Simulation summary

Ag2BrCl5V [I4mm]
functional: DFT (PBEsol)
E_form: -0.7 eV per atom

rock-salt NY [Fm-3m]
functional: hybrid DFT (HSE06)
unit-cell parameter a: 4.882 angstrom
theoretical density: 5.876 g/cm³
⟨d_NN⟩: 2.441 angstrom
shortest N–X distance (X in the first shell): 2.441 angstrom
maximum first-shell N–neighbour separation r_max: 2.441 angstrom
expt.: a = 4.877 Å (NaCl type, 296 K), density 5.87 g/cm³ (cubic)

RuSeTeTi6 [P-6]
functional: PET-OMat-S (machine-learned potential)
remark: without LO-TO splitting
highest phonon wavenumber at q = 0 (without LO–TO splitting): 298 cm⁻¹

Mn5Ta4V [P4/mmm]
functional: PET-OMat-S (machine-learned potential)
elastic stiffness constant C44: 78.51 GPa
ν_VRH: 0.302
polycrystalline longitudinal sound velocity: 5.386 km s⁻¹
v_t (polycrystal): 2.866 km s⁻¹
θ_D from the mean sound velocity: 396.5 K